{"formula": "Σ5(310) W GB with H_i at site 1", "xc": "r²SCAN", "average segregation energy per defect [eV]": -1.06, "grain boundary energy (GBE) [J m-2]": 1.32, "excess volume ΔV/A [Å]": 0.372}
{"formula": "a Σ5(210) grain boundary in Ir with S in hole 1", "xc": "HSE06 (on a learned potential's structure, mesh ang: 24)", "average segregation energy per defect [eV]": -2.11, "grain boundary energy (GBE) [J m-2]": -0.18}